First-principles data

crystal & space group & system & theory & remark & surface energy γ [J/m^2] & measured \\
\hline
SrGaAl2As & P3m1 & (11-20) face, 8.5 Å thick film & r²SCAN & - & 0.63 & - \\
W2MoGe2Si4 & Imm2 & (010) face, 9.8 Å thick film & r²SCAN & doubtful: it includes the strain energy of another functional's geometry & 2.38 & - \\
L12 cerium trialuminide & - & (111) face, 5.0 Å thick film & PET-OMat-S (machine-learned potential) & - & 0.93 & - \\
Bi3Sb & Cm & (010) surface, 9.1 Å film & PET-OMAD-S (machine-learned potential) & - & 0.35 & - \\
WSiC2 & R3m & (11-20) surface, 7.8 Å film & r²SCAN & doubtful: it includes the strain energy of another functional's geometry & 2.06 & - \\
hcp cobalt metal & - & (10-10) face, 13.0 Å thick film & PW91 & doubtful: it includes the strain energy of another functional's geometry & 2.27 & Co (β (HCP), P63/mmc): mean surface energy = 2.1 J/m² \\
HfTiO4 (hafnium titanate) & P2_1 & (100) face, 9.7 Å thick film & MACE-MPA-0 (machine-learned potential) & - & 1.07 & - \\
CsRbSiBrI5 & Imm2 & (010) face, 11.9 Å thick film & LDA & doubtful: it includes the strain energy of another functional's geometry & 0.15 & - \\
Mg3P2 (trimagnesium diphosphide) & P-3m1 & (11-20) face, 6.2 Å thick film & PBEsol & - & 0.99 & - \\
CoNiSi4 & I41/amd & (110) surface, 3.8 Å film & PBEsol & - & 1.75 & - \\
zinc-blende tantalum(IV) carbide & - & (110) face, 6.8 Å thick film & PBEsol & - & 2.40 & TaC (phase not stated): mean surface energy = 1.29 J/m² (1373 K) \\
bcc elemental iron & - & (111) face, 8.9 Å thick film & LDA & doubtful: it includes the strain energy of another functional's geometry & 3.47 & Fe (bcc, Im-3m): mean surface energy = 2.1 J/m² \\